With HSE06, we obtain for O vacancy near the amorphous HfO2/amorphous Al2O3 interface (at a depth of 0.5 Å in amorphous Al2O3 from interface 2, with 2 Al and 1 Hf nearest neighbors) (remark: one site in one model; a nearby site is lower; a lower state of another sort isn't counted; not converged with the cell's size; a lower structure may be missing; this method missed its lab check) a trap energy ET − EV for the +2/0 transition, with respect to the a-HfO2 valence band of 2.93 eV, a CTL (+2/0) depth below the a-HfO2 CBM of 2.62 eV, a trap energy ET − EV for the +2/0 transition, with respect to the a-Al2O3 valence band of 2.70 eV and a CTL (+2/0) depth below the a-Al2O3 CBM of 2.73 eV.

With HSE06, we obtain for O vacancy near the amorphous HfO2/amorphous SiO2 interface (at a depth of 0.3 Å in amorphous HfO2 from interface 1, with 1 Hf and 1 Si nearest neighbors) (remark: one site in one model; a lower structure may be missing; this method missed its lab check) a trap energy ET − EV for the +2/0 transition, with respect to the a-HfO2 valence band of 3.16 eV, a CTL (+2/0) depth below the a-HfO2 CBM of 2.39 eV, a trap energy ET − EV for the +2/0 transition, with respect to the a-SiO2 valence band of 3.99 eV and a CTL (+2/0) depth below the a-SiO2 CBM of 3.48 eV.